Compound, Space group, measured, Method, Result
TlCaI3 (thallium calcium iodide), No. 63, -, PBE, density 4.99 g/cm³; energy relative to competing phases 14 meV/atom; E_coh 2.82 eV atom⁻¹
CuCrF6 (copper chromium fluoride), No. 13, -, PBE+U, density 3.94 g/cm³
Li2BeBr4 (lithium beryllium bromide), No. 121, -, PBE, density 2.98 g/cm³; energy relative to competing phases 10 meV/atom; E_coh 3.12 eV atom⁻¹
LaNiGeN, No. 129, -, r²SCAN, density 7.36 g/cm³; energy relative to competing phases -79 meV/atom; E_coh 5.29 eV atom⁻¹; N(EF) 0.34 per eV per atom
ErSbO4, P21/c, -, r²SCAN, density 7.99 g/cm³; energy relative to competing phases -88 meV/atom
intermetallic MnIr4Zn2Sn, No. 123, -, r²SCAN, density 15.42 g/cm³; E_coh 5.02 eV atom⁻¹; N(EF) 0.37 per eV per atom
Ni5O8 (nickel oxide), No. 166, -, r²SCAN, density 5.54 g/cm³; E_coh 4.46 eV atom⁻¹; N(EF) 0.37 per eV per atom
Ag2SnBr2F4, I4/mmm, -, r2SCAN+rVV10, density 5.19 g/cm³; energy relative to competing phases 65 meV/atom; E_coh 3.43 eV atom⁻¹
LiBe2H5 (lithium beryllium hydride), No. 26, -, PBE, density 0.65 g/cm³; energy relative to competing phases 51 meV/atom; E_coh 2.67 eV atom⁻¹
Y2BiO3Br3, No. 129, -, r2SCAN+rVV10, density 6.10 g/cm³; energy relative to competing phases 2 meV/atom; E_coh 5.30 eV atom⁻¹
NaMnCrF6, P42nm, NaMnCrF6 (P321): density 3.52 g/cm³ (single crystal), PBE, density 3.44 g/cm³; E_coh 4.39 eV atom⁻¹
VFe4Al8, I4/mmm, -, r²SCAN, density 4.51 g/cm³; energy relative to competing phases 10 meV/atom; E_coh 4.27 eV atom⁻¹; N(EF) 0.37 per eV per atom